{"formula": "GeSe2", "sg": "Fdd2", "xc": "HSE", "calculated direct band gap [eV]": 2.59, "calculated band gap including spin-orbit coupling [eV]": 2.51, "expt.": "GeSe2 (P21/c): band gap = 2.5 eV (crystalline); GeSe2 (amorphous): optical gap = 2.25 eV"}
{"formula": "PtC2O4N3H8Cl2", "sg": "P-1", "xc": "HSE", "calculated direct band gap [eV]": 4.25, "calculated band gap including spin-orbit coupling [eV]": 4.23}
{"formula": "dimagnesium silicate (Mg2SiO4)", "sg": "Fd-3m", "xc": "HSE", "calculated direct band gap [eV]": 7.00, "expt.": "Mg2SiO4 (forsterite, Pnma): optical gap = 7.5 eV (single crystal, onset of absorption, possibly excitonic, band gap may be higher, optical transmission)"}
{"formula": "stannite-type Cu2GeHgTe4", "xc": "HSE", "calculated direct band gap [eV]": 0.37}
{"formula": "Ag2HgSe4Si", "sg": "I-42m", "xc": "HSE", "calculated direct band gap [eV]": 0.96}
{"formula": "AgCuHgSnSe4", "sg": "I-4", "xc": "HSE", "calculated direct band gap [eV]": 0.27, "calculated band gap including spin-orbit coupling [eV]": 0.17}
{"formula": "Rb2MgI4", "sg": "I4/mmm", "xc": "HSE", "calculated direct band gap [eV]": 3.87}
{"formula": "AlAs2Na3", "sg": "Ibam", "xc": "HSE", "calculated direct band gap [eV]": 1.82}